CoNiPt [Imm2, No. 44], (010) slab, 5.4 Å film by EAM (force field) -> surface energy 2.40 J/m²
Ge2Si5 [Cm, No. 8], neutral Ge-on-Si antisite defect (site 2 of 10), 42-atom cell, Si-rich by SCAN (remark: doubtful: it includes the strain energy of another functional's geometry) -> defect formation energy -0.02 eV
CoNiPd2 [Pmmm, No. 47], (110) slab, 8.5 Å film by PET-OMat-S (machine-learned potential) -> surface energy 1.52 J/m²
γ-O7Si2Y2, Zr incorporated on the Y sublattice, 25% Zr by PBEsol (remark: doubtful) -> largest spin moment on one atom 0.636 μB
ordered W0.5Mo0.5SSe [Cm, No. 8], freestanding sheet, 1 layer by PBE+D3(BJ) (remark: doubtful) -> ionization potential 5.27 eV
Au3K2RbSb2 [R3m, No. 160] by PET-MAD-S 1.6 (machine-learned potential) -> transverse speed of sound in a polycrystal 1.096 km/s, elastic Debye temperature 115.9 K
D022 NbPd3, neutral Nb vacancy, 36-atom cell by PBEsol -> density of states within about 0.4 eV of the Fermi level 0.573 states/eV per atom
ordered Hf0.5Ti1.5CN [Pm, No. 6], Nb incorporated on the Ti sublattice (site 3 of 3), 1 in 12 by r²SCAN -> substitution energy 1.06 eV
InS2Ta [P-6m2, No. 187], (11-20) slab, 8.2 Å film by PBEsol -> density of states within about 0.2 eV of the Fermi level 0.559 states/eV per atom
PtCoNi6 [P4/mmm] by BLYP -> net moment 0.72 μB per atom
Al5As6Ga [P31m, No. 157], (10-10) slab, 18.2 Å film by r²SCAN+D3(BJ)-ATM -> computed smallest direct gap 1.952 eV
ordered BaGe0.5Si0.5, (010)-oriented film, about 8 Å thick (on the ordered crystal's own axes), with As for the outermost Si by PBE+D3(BJ) -> density of states within about 0.2 eV of the Fermi level 0.817 states/eV per atom
ordered SnS1.5Se0.5 [Pmn21, No. 31], freestanding sheet, 1 layer by LDA -> cleavage energy 0.29 J/m²
AlInS3 [R-3, No. 148], Sn incorporated on the Al sublattice, 1 in 6 by r²SCAN0 (remark: doubtful) -> net spin moment of the cell 0.500 μB, largest spin moment on one atom 0.125 μB
ordered Ga0.2Al0.8As [Imm2, No. 44], (100) slab, 8.0 Å film by rSCAN -> electron affinity 4.19 eV
fcc Ti, (001) slab, 6.2 Å film by WC -> work function 3.98 eV [experimental value: Ti (hcp, P63/mmc): work function = 4.17 eV (298.15 K)]
NbS2Se2W [P-6m2, No. 187], neutral S-on-Se antisite defect, 24-atom cell by rev-vdW-DF2 -> mean outward shift of the defect site's first shell of neighbours -0.026 Å, largest shift of a host atom 0.026 Å
Zr3GeO8 [I-42m], Ta substituting for Zr (4-fold site), 1 in 6 by PET-OMat-S (machine-learned potential) -> substitution energy 2.52 eV
ordered Ga0.6Al0.4P0.8As0.2 [Imm2, No. 44], (100) slab, 3.9 Å film by PBE -> surface energy 0.60 J/m²
ordered Ge0.5Si0.5O2 [P21, No. 4], (100) slab, 4.4 Å film by LAK -> electron affinity 3.70 eV
AgAlCl4 [C2/m, No. 12], freestanding sheet, 1 layer by LDA -> electron affinity 3.60 eV
ordered GaTe0.25Se0.25S0.5, freestanding sheet by RPBE (remark: doubtful) -> electron affinity 3.57 eV
Ga2AlAs3 [P1], neutral Ga vacancy (site 2 of 4), 24-atom cell, from the pure elements by PBE (remark: doubtful: it includes the strain energy of another functional's geometry) -> defect formation energy 3.01 eV
B33 NiZr, (110) slab, 6.3 Å film by PBE -> surface energy 1.91 J/m²